Computed values

Task: estimate the HSE06 ΔSCF on r2SCAN+rVV10 geometries result for a surface Hf atom (bonded to 6 O, and to S of the adsorbate; 1.3 Å below the adsorbate-free surface's top heavy atom) beside reacted H2S (split into SH (on Hf) and H (on O)) on clean (-111)-oriented monoclinic HfO2 surface (coverage = 0.76/nm2) (remark: its lab check passed, but had no case like this; other products may be lower; less sure for a transition metal in a compound).
Answer: XPS chemical shift of Hf 4f7/2 from the substrate component -0.11 eV

Task: estimate the DD-r2SCAN result for Ru substituting for Zn (RuZn) in B4 ZnO (most stable geometry for each charge state) (remark: not checked against measurements).
Answer: lowest principal value of the force dipole tensor at defect charge q = +2, Fermi level at the top of the valence band (positive when it dilates the crystal) 5.7 eV, intermediate principal component of the defect elastic dipole in charge state +2, Fermi energy at the valence-band maximum, positive for a defect that expands the host 11.6 eV and highest principal component of the elastic dipole tensor, P_max (charge state +2, Fermi level at the valence band maximum, positive for expansion of the host) 11.6 eV